Compound & Space group & Case & Method & Remark & Result \\
\hline
dried a-SiO2 slab with a free OH coverage of 1.4 nm⁻² and strained Si exposed at the surface & - & C atom (in C5H7O2; bonded to O and 2 C; one of 2 alike) of reacted acetylacetone (enol) (split into C5H7O2 (on Si) and H (on O)), coverage 0.69 per nm² & HSE06 ΔSCF on r²SCAN+rVV10 geometries & its lab check passed, but had no case like this; one small patch, and a learned potential made the glass; the surface is metastable, as it has a lower form; other products may be lower; less sure, as electrons probably drifted into a level that the hole pulls down & C 1s core-electron binding energy (CEBE) from the adsorbate-free substrate's vacuum level on a scale anchored to one measured line 293.89 eV \\
interstitial O in amorphous InGaZnO4 of low density (5.53 g/cm³) & - & at a site where it rests at charge 0 as a peroxide ion, with O bonded to Zn at 2.05 Å, Zn at 2.05 Å, Zn at 2.35 Å, and O bonded to Zn at 2.14 Å, In at 2.20 Å, In at 2.26 Å & r2SCAN & a learned potential made the glass; not checked against measurements, and a related check on crystals missed; one site in one model & (0/2−) CTL above the VBM 0.57 eV \\
atomic chlorine adsorbed on ruthenium (0001) with oxygen preadsorbed at 11.8 atoms/nm² & - & 1.02 nm² cell & RPBE//rev-vdW-DF2 & the same calculation in rev-vdW-DF2 missed its lab check on clean surfaces & Ead (negative = bound) -2.29 eV; adsorption energy difference from the bare surface (positive if weaker) 1.10 eV \\
bare Mo(110) & - & F atom (in F4W; bonded to W, and to Mo of the surface; one of 3 alike) of the adsorbed product of the step WF5* → WF4* + F* (earlier: WF6 dissociates at its bond to F), coverage 0.89 per nm² & r²SCAN ΔSCF on r²SCAN+rVV10 geometries & its lab check passed, but had no case like this; the product may have lower forms & F 1s binding energy (referenced to the Fermi level, calibrated to one measured line) 684.85 eV \\
amorphous Al2O3 with 7.2 OH/nm² & - & butylsilane adsorbed, 1.11 nm² cell & r²SCAN+rVV10 & includes a surface proton's move; one patch of a glass that a learned potential made; the slab has a lower form & difference in cell dipole moment, after minus before adsorption (positive if its positive end points outward) 0.07 e Å; ZPVE contribution to the adsorption energy 0.05 eV; adsorption entropy from harmonic vibrational frequencies at 250 °C and 1 bar -181 J/(mol K) \\
butanal adsorbed on Si(100)-(2×1), with one H on each dimer atom & - & coverage 0.85 per nm², reacted: C4H9O (with H from the surface, on Si) & ωB97M-V//r²SCAN+rVV10 & not checked against measurements; other products may be lower & reaction energy for chemisorption from the gas, with reaction at the surface (negative = exothermic) -1.95 eV \\
amorphous Si3N4 with surface densities of 4.3 NH2 and 4.3 NH per nm² & - & reaction [C6H4N3]* + MoO2Cl2 → Cl* + [C6H4N3]MoO2Cl at a full inhibitor layer of benzotriazole (bound by benzotriazole + NH2* → C6H4N3* + NH3; 3.4 per nm²), 1.16 nm² cell, gas at 10 Pa & transition-state theory on rev-vdW-DF2//r²SCAN+rVV10 & not checked against measurements; an unconfirmed saddle; its edge-sharing tetrahedra may be unusually reactive; one patch of a glass that a learned potential made; the slab has a lower form; with estimated vibrations & log10 of the net rate per site in s⁻¹ at 250 °C, ignoring competing reactions -9.1; log10 of the net rate per site in s⁻¹ at 400 °C, ignoring competing reactions -7.2; log10 of the net rate per site in s⁻¹ at 550 °C, ignoring competing reactions -6.0 \\
monoclinic hafnia & P2_1/c & nickel interstitial, charge +2, no free-carrier scattering, 1e20 defects/cm³, averaged over directions & PBEsol (partly with r²SCAN force constants) + T-matrix and Boltzmann transport & the same calculation in r2SCAN missed its lab check on dopants that give free carriers; the defect's scattering is probably a little low; the host's anharmonic force constants fit less well than usual & lattice thermal conductivity at 300 K with a boundary scattering length of 20 nm 4.73 W/m-K; lattice thermal conductivity at 300 K with a boundary scattering length of 100 nm 7.26 W/m-K; lattice thermal conductivity at 300 K with a boundary scattering length of 1000 nm 10.1 W/m-K \\